First-principles data

Within rVV10, a sheet of Pt3TeSe5 (space group R3) (1 layer) (remark: doubtful) is found to have an E_vac − E_VBM of 5.7 eV.

Within DFT (LDA), Li2IrCl6 (space group R-3) is found to have a net spin moment of 0.0 μ_B/atom.